Simulation summary

PBE+D3(BJ) run on CdSn3Cu2O6 in P4mm finished: lattice constant a = 3.885 Å, lattice constant c = 11.73 Å, density = 6.488 g/cm³, mean distance to the nearest neighbour = 2.108 Å, shortest distance from Sn to its first shell of neighbours = 2.222 Å, longest distance from Sn to its first shell of neighbours = 2.304 Å
MACE-MPA-0+D3(BJ) (machine-learned potential) run on Bi2Sb2STe5 in #12 finished: energy of formation = -0.22 eV per atom
PET-MAD-S 1.6 (machine-learned potential) run on La5Si3 (lanthanum silicide) in #140, [100], [001] shear strain component = +2.4% finished: energy relative to the unstrained cell = 1.427 meV/atom, shear stress = 0.678 GPa
MACE-MPA-0 (machine-learned potential) run on ScBP2 in #164, P = 5 GPa finished: volume = 14.5 Å³ per atom
EAM (force field) run on intermetallic NiCuAl3 in #164 finished: lowest optical phonon at the zone centre (negative if imaginary) = 47.73 cm⁻¹
DFT (PBE) run on LiMgPdHg in F-43m finished: energy of formation = -0.45 eV per atom
PET-OMAD-S (machine-learned potential) run on orthorhombic PtSi in Pnma, +2% biaxial strain in the (001) plane (remark: without LO-TO splitting) finished: top optical phonon = 408 cm⁻¹
BLYP run on Mo7CrN8 in P3m1, +1.2% biaxial strain in the (0001) plane finished: energy relative to the unstrained cell = 4.329 meV/atom, mean in-plane stress, positive in tension = 5.429 GPa